Calculated properties

r²SCAN+rVV10 gives orthorhombic Ta2WVS8 (tantalum tungsten vanadium sulfide) (space group Pmm2) (remark: doubtful: it includes the strain energy of another functional's geometry) a formation enthalpy of -1.15 eV per atom.
PET-OMAD-S (machine-learned potential) predicts that Sc3AgGa2 (space group P4/mmm) has a formation enthalpy of -0.54 eV per atom.
MACE-MPA-0 (machine-learned potential) predicts that hexagonal Ba2Zn2SiIn (space group P-6m2) has a formation enthalpy of -0.32 eV per atom.
DFT-LDA predicts that tetragonal Pb4CdS3Se2 (space group I4mm) has a formation enthalpy of -0.55 eV per atom.
PET-OMat-S (machine-learned potential) gives Pt10InGa (space group C2/m) a formation enthalpy of -0.26 eV per atom.
r²SCAN+rVV10+SOC predicts that tetragonal Ba2MgS2Cl2 (space group I4/mmm) has a formation enthalpy of -2.45 eV per atom.
DFT (PBEsol) predicts that monoclinic NaTlS5 (sodium thallium sulfide) (space group Cm) has a formation enthalpy of -0.34 eV per atom.
PET-OMat-S (machine-learned potential) predicts that rhombohedral Sc2In2YN5 (scandium indium yttrium nitride) (space group R3m) has a formation enthalpy of -1.01 eV per atom.
MACE-MPA-0 (machine-learned potential) gives tetragonal In-Au-Sn compound InAuSn (space group I4/mmm) a formation enthalpy of -0.10 eV per atom.
DFT (PBEsol) gives Ga4Al3As7 (space group R3m) a formation enthalpy of -0.37 eV per atom.
r²SCAN-L gives tetragonal Ta-Ru compound Ta2Ru3 (space group I4/mmm) (remark: doubtful: it includes the strain energy of another functional's geometry) a formation enthalpy of -0.26 eV per atom.
r²SCAN+SOC predicts that Ti3GeTe8 (space group P2) (remark: doubtful: it includes the strain energy of another functional's geometry) has a formation enthalpy of -0.50 eV per atom.
DFT (PBEsol) predicts that rhombohedral ordered MgSe0.5Te0.5 (space group R-3m) has a formation enthalpy of -1.01 eV per atom.
DFT (PBEsol) gives HfPtNiCu (space group F-43m) a formation enthalpy of -0.52 eV per atom.
SevenNet-l3i5+D3(BJ) (machine-learned potential) gives orthorhombic BaCaPd2O6 (barium calcium palladium oxide) (space group Amm2) a formation enthalpy of -1.41 eV per atom.
HSE06 hybrid DFT predicts that MgZrPd2 (space group P4/mmm) (remark: doubtful: it includes the strain energy of another functional's geometry) has a formation enthalpy of -0.76 eV per atom.
DFT (PBEsol) gives tetragonal ordered Cd1.5Zn0.5Au (space group P4/mmm) a formation enthalpy of -0.11 eV per atom.
DFT-LDA gives hexagonal Ti2VC2Si (space group P-6m2) a formation enthalpy of -0.82 eV per atom.
PET-OMat-S (machine-learned potential) predicts that tetragonal Mn-Ru-Al compound MnRuAl (space group P4/nmm) has a formation enthalpy of -0.30 eV per atom.
DFT (PBEsol) predicts that Rb3KSe2 (space group P-4m2) has a formation enthalpy of -1.06 eV per atom.
SG4 predicts that BaScAgSe3 (space group Cmcm) has a formation enthalpy of -1.43 eV per atom.
RPA@r²SCAN gives tetragonal La-Sc-In compound LaSc2In3 (space group P4/mmm) (remark: doubtful: it includes the strain energy of another functional's geometry) a formation enthalpy of -0.47 eV per atom.
TM predicts that tetragonal ordered In0.4Al0.6As (space group I-4m2) has a formation enthalpy of -0.30 eV per atom.
SevenNet-l3i5 (machine-learned potential) predicts that Ta5Al (space group Cmmm) (remark: doubtful: it relaxed to a cell whose proportions differ from the given one's by over 8%) has a formation enthalpy of -0.08 eV per atom.